[HSE] CrZn₁₂ (Im-3) (remark: not the ground state): net moment = 0.3 μB/atom
[WC] CoRu₂Sb (Fm-3m), +3% biaxial strain in the (111) plane: net moment = 0.7 μB/atom
[HSE] W₅Co (Cmmm), -2.25% uniaxial strain along [100]: net moment = 0.4 μB/atom
[GGA-PBEsol] TiFe₂Al (P4/mmm), -2.25% biaxial strain in the (100) plane: net moment = 0.1 μB/atom; vs measured: unstrained TiFe2Al (phase not stated): saturation moment per atom 0.0275 μB (4.2 K)
[LDA] Zr₂VN₃ (Immm): net moment = 0.0 μB/atom
[HSE12s] Sr₂FeWO₆ (Fm-3m), spins alternating (001) planes: net moment = 0.0 μB/atom
[GGA-PBEsol] Co₂NiIn (P4/mmm): net moment = 0.7 μB/atom
[r²SCAN] Ti₁₇O₄₇ (P2/m): net moment = 0.4 μB/atom
[HSE] Ca2NiO4 (Fd-3m), on the lattice of Sr2NiO4: net moment = 0.6 μB/atom
[rev-vdW-DF2] TiMo₂VTe₈ (Pmm2): net moment = 0.0 μB/atom
[HSE12s] Sr2RuAlSe6 (Fm-3m): net moment = 0.2 μB/atom
[HSE] URhIn (P-62m), +0.5% biaxial strain in the (0001) plane: net moment = 0.8 μB/atom
[GGA-PBEsol] CoAg2AuIn2 (P3m1): net moment = 0.2 μB/atom
[BEEF-vdW] AgCo₄Ni₃ (P3m1): net moment = 1.1 μB/atom
[BEEF-vdW] ScMnCl5 (C2/c), spins up-up-down-down: net moment = 0.0 μB/atom
[GGA-PBEsol] Y6IrO12 (R-3), +1.5% uniaxial strain along [0001]: net moment = 0.2 μB/atom
[mBEEF] Mg₆MnAs₂ (P3): net moment = 0.4 μB/atom
[SOGGA] BaAg₂IrF₈ (P2/m): net moment = 0.1 μB/atom
[rev-vdW-DF2] H₂MnO₂ (C2/m), -3% biaxial strain in the (001) plane, other dimensions held: net moment = 0.0 μB/atom
[r²SCAN] Ba₃FeTa₂O₉ (P-3m1), +1.5% biaxial strain in the (0001) plane: net moment = 0.3 μB/atom
[LDA+SOC] K₃NiO₂ (P4₂/mnm): net moment = 0.2 μB/atom
[HSE] Ca₃RuO₆ (C2/m): net moment = 0.2 μB/atom
[HISS] ScPtCo₂ (P4/mmm), spins parallel: net moment = 0.7 μB/atom
[LDA] CaVS3 (Pnma): net moment = 0.2 μB/atom
[rVV10] FeMoS₄Cl (P4/nmm): net moment = 0.0 μB/atom
[r²SCAN] V6IrCo (I4/mmm): net moment = 0.2 μB/atom
[GGA-PBEsol] RbMnCl3 (P4/mbm), spins 120° spiral: net moment = 0.0 μB/atom
[r²SCAN] UAl3 (Pm-3m), +1.5% uniaxial strain along [001] (remark: not the ground state): net moment = 0.7 μB/atom
[r²SCAN] CaCrF₆ (R-3m): net moment = 0.2 μB/atom
[HSE] CoPt₃Ni₃ (Imm2): net moment = 0.8 μB/atom
[GGA-PBEsol] Fe₁₂Ga₂SiGe (I4/mmm), spins ferromagnetic: net moment = 1.4 μB/atom
[LDA] BaMnOsO₆ (P-31m): net moment = 0.2 μB/atom